Computed values

## amorphous InGaZnO4 (cooled at 270 K/ps), O atom (neighbours Zn at 2.07 Å (which has 4 O), In at 2.12 Å (6 O), In at 2.15 Å (6 O), In at 2.17 Å (5 O)), defect-free, quenched sample 5, 1 eV broadening, energy scale calibrated to ZnO's measured peak
r²SCAN with half a core hole results
remark: such values missed their lab check; a learned potential made the glass
leading-edge position of the O K-edge XAS at σ_abs = 0.25 Mb: 531.63 eV
O K-edge XAS centroid (528–548 eV): 538.47 eV
E_peak (O K-edge XAS, peak 1 of 3): 533.7 eV
energy of the 2nd of 3 peaks in the O K-edge XANES: 535.2 eV
oxygen K-edge NEXAFS peak position (3rd peak out of 3): 539.8 eV